Calculated properties

## SiCl2N(CH3)2* dissociation into N(CH3)2* and SiCl2* on the Co/Si-terminated CoSi(100) surface
RPBE//rev-vdW-DF2 results
remark: not checked against measurements
reaction energy relative to isolated adsorbed species, without coadsorbate interactions: 0.43 eV

## Mo (110), bare, reaction [C6H5O]* + MoO2Cl2 → Cl* + [C6H5O]MoO2Cl* at a full inhibitor layer of phenol (bound by phenol → C6H5O* + ½ H2; 2.6 per nm²), 1.54 nm² supercell
optB88-vdW//r2SCAN+rVV10 results
remark: not checked against measurements
adsorbed-product state energy with respect to the isolated reactants: -0.25 eV

## a-Si3N4 with 4.3 NH2/nm² and 4.3 NH/nm², reaction N-[C2H6ClSi]* + MoO2Cl2 → N-MoOCl2(O[C2H6ClSi])* at a full inhibitor layer of dichlorodimethylsilane (bound by SiMe2Cl2 + H* → SiC2H6Cl* + HCl; 2.6 per nm²), 1.16 nm² supercell
HSE06-D3(BJ)//r2SCAN+rVV10 results
remark: not checked against measurements; its edge-sharing tetrahedra may be unusually reactive; one patch of a glass that a learned potential made; the slab has a lower form
adsorbed-product state energy with respect to the isolated reactants: -0.69 eV

## AlHI* → AlI* + H* on Al/Ir-terminated IrAl(110)
RPBE//rev-vdW-DF2 results
remark: this method puts whole depositions too far uphill; a bond is so stretched that an adsorbate may be little more than its pieces
reaction energy relative to isolated adsorbed species, without coadsorbate interactions: -0.13 eV

## elementary step CF2C(O)CC(CF3)O* + * → CF3C(O)CCO* + CF2* on Ir(211)
r2SCAN+rVV10//rev-vdW-DF2 results
remark: not checked against measurements
reaction energy relative to isolated adsorbed species, without coadsorbate interactions: -0.90 eV

## Si0.5Ge0.5(100)-(2×1) with its dimer atoms each bearing one Cl, etch step (*Ge)(*Si)SiCl2 + HCl(g) → (*Si)SiCl3 + *GeH (HCl breaking the Si-Ge back bond; once the site has reacted with 1 Cl2), 1.22 nm² surface cell
RPBE//r2SCAN+rVV10 results
remark: not checked against measurements; includes the strain of a crowded layer; one random arrangement of the alloy; other bonds change too
ΔE from the separated reactants to the product: 1.11 eV

## a-Al2O3 (7.2 OH/nm²), reaction [C6H5S]* + MoCl5 → Cl* + [C6H5S]MoCl4 at a full inhibitor layer of benzenethiol (bound by PhSH + OH* → C6H5S* + H2O; 2.7 per nm²), 1.11 nm² supercell
optB88-vdW//r2SCAN+rVV10 results
remark: not checked against measurements; in the adsorbed product the ligand only bridges to the surface; one patch of a glass that a learned potential made; the slab has a lower form
adsorbed-product state energy with respect to the isolated reactants: -1.80 eV

## Co native oxide surface model: wurtzite CoO(0001), 5.7 OH/nm², all bridging, reaction MoCl5 → MoCl5* (between the inhibitors) at a full inhibitor layer of acetic acid (bound by AcOH + OH* → C2H3O2* + H2O; 5.7 per nm²), less one molecule per cell,, 1.40 nm² supercell
r2SCAN+rVV10 results
remark: not checked against measurements; its electronic state is in doubt
adsorbed-product state energy with respect to the isolated reactants: -2.21 eV

## MoSi2(10-11) surface reaction COH* → CO* + H* (hexagonal crystal structure, Si-terminated slab)
RPBE//rev-vdW-DF2 results
remark: not checked against measurements
reaction energy relative to isolated adsorbed species, without coadsorbate interactions: -1.03 eV

## bare Cu(111), reaction SiMe2(NMe2)2 → C6H17N2Si* + H* (by C-H scission; SiMe2(NMe2)2 = bis(dimethylamino)dimethylsilane), 0.88 nm² cell
r2SCAN+rVV10 results
remark: not checked against measurements
reaction energy to the adsorbed products relative to the separated reactants (annealed surface): -0.47 eV

## the reaction SiBr3Cl* → SiBr2Cl* + Br* on Si-terminated TaSi2(10-12)
rev-vdW-DF2 results
remark: not checked against measurements
reaction energy relative to isolated adsorbed species, without coadsorbate interactions: -1.36 eV

## the reaction PH* → H* + P* on Rh(211)
optB88-vdW//rev-vdW-DF2 results
remark: not checked against measurements
reaction energy relative to isolated adsorbed species, without coadsorbate interactions: -0.54 eV

## amorphous HfO2 with 6.7 OH per nm², reaction OH* + imidazole → N2C3H3* + H2O, 1.19 nm² cell
r2SCAN+rVV10 results
remark: not checked against measurements; one patch of a glass that a learned potential made
adsorbed-product state energy with respect to the isolated reactants: -0.95 eV
energy of the separated products relative to the separated reactants, with surface annealing: 0.62 eV

## H* + BCl* → B* + HCl* on Ru(0001)
r2SCAN+rVV10//rev-vdW-DF2 results
remark: not checked against measurements
reaction energy relative to isolated adsorbed species, without coadsorbate interactions: 1.65 eV

## the reaction SiFI2* → SiI2* + F* on Si-terminated NbSi2(10-12)
optB88-vdW//rev-vdW-DF2 results
remark: not checked against measurements; the surface itself rearranges
reaction energy relative to isolated adsorbed species, without coadsorbate interactions: 0.17 eV

## methylated a-SiO2 representing SiOCH, with surface densities of 2.8 nm⁻² for Si-CH3 and 1.4 nm⁻² for OH, reaction O-H* + Si(OH)(OtBu)3 → O-Si(OtBu)3* + H2O (Si(OH)(OtBu)3 = tris(tert-butoxy)(hydroxy)silane), 1.45 nm² supercell
HSE06-D3(BJ)//r2SCAN+rVV10 results
remark: not checked against measurements; one patch of a glass that a learned potential made; the slab may have a lower form
adsorbed-product state energy with respect to the isolated reactants: -1.15 eV
reaction energy from the separated reactants to the separated products: -0.86 eV
desorption energy E_des of the gas-phase product: 0.29 eV

## Ga2O3 in non-crystalline form, reaction Ga-O + H2O → Ga-OH + H-O of one molecule with one Ga-O bond, one bond chosen as representative, 1.82 Å long, coordination 4 O at the attacked Ga and 3 Ga at the leaving O, angles to the bond at that O 119° and 133°
rev-vdW-DF2 on r2SCAN+rVV10 geometries results
remark: the same calculation in r2SCAN+rVV10 missed its lab check on reaction energies; a learned potential made the glass; other bonds change too; the search is unsure in glasses with a metal; the attacked bond doesn't fully break
reaction energy relative to the gas-phase molecule and the pristine glass (negative = exothermic): -0.12 eV

## decomposition of CH3NC(CH3)N* to CH3CNCH3* and N* on the Sc/Si-terminated (010) surface of ScSi indexed with c < a < b
optB88-vdW//rev-vdW-DF2 results
remark: not checked against measurements; the program warned about an electronic state
reaction energy relative to isolated adsorbed species, without coadsorbate interactions: 0.59 eV

## a-TiO2 (4.1 OH/nm²), reaction C4H10O3P* + H2 → BuPO3H2 + H* at a full inhibitor layer of butylphosphonic acid (bound by BuPO3H2 + OH* → PC4H10O3* + H2O; 3.4 per nm²), 1.46 nm² supercell
rev-vdW-DF2//r2SCAN+rVV10 results
remark: r2SCAN+rVV10 missed its lab check on layers' densities and losses; one patch of a glass that a learned potential made
adsorbed-product state energy with respect to the isolated reactants: 1.80 eV
reaction energy from the separated reactants to the separated products: 3.17 eV
desorption energy E_des of the gas-phase product: 1.37 eV

## reaction AlH(CH3)2* → Al(CH3)2* + H* on Al-terminated θ-CuAl2(001) precovered with 2.2 acac per nm², 1.83 nm² cell, acac: acetylacetonate
r2SCAN+rVV10//rev-vdW-DF2 results
remark: this method puts whole depositions too far uphill; the surface itself rearranges; the layer rearranges into a lower form than its reference; the layer has a lower arrangement that the search missed
reaction energy relative to isolated adsorbed species, without coadsorbate interactions: -0.01 eV

## H-covered Si(001)-2×1, reaction H* + H* → H2(g) (recombinative desorption; both atoms leave one Si atom) with both atoms from the first of two neighbouring top atoms that aren't dimerised (SiH-H and GeH-H), 2.36 nm² cell
rev-vdW-DF2//r2SCAN+rVV10 results
remark: not checked against measurements
ΔE to the non-interacting products (reaction energy): 1.38 eV
surface reaction energy excluding product desorption: 1.63 eV

## reaction cyclo[CH(SiH)CHCHCHCH]* → cyclo[CH(Si)CHCHCHCH]* + H* on Si-terminated C49-TiSi2(021) (axes a < c < b)
r2SCAN+rVV10//rev-vdW-DF2 results
remark: not checked against measurements
reaction energy relative to isolated adsorbed species, without coadsorbate interactions: 0.02 eV

## reaction Ni(CH3N(CH3)CH2C(CH3)O)(dmap)* → Ni(dmap)* + CH3N(CH3)CH2C(CH3)O* on Ni(111), dmap: 1-dimethylamino-2-propoxide
rev-vdW-DF2 results
remark: this method puts whole depositions too far uphill
reaction energy relative to isolated adsorbed species, without coadsorbate interactions: -0.09 eV

## NH2* → NH* + H* on Co/Si-terminated CoSi2(110)
rev-vdW-DF2 results
remark: not checked against measurements
reaction energy relative to isolated adsorbed species, without coadsorbate interactions: 0.11 eV